Q: What does MACE-MPA-0 (machine-learned potential) give for a neutral Cr interstitial in MnCr2GeSe6 in R3 (30-atom cell, from the pure elements)?
A: The E_form is -0.36 eV.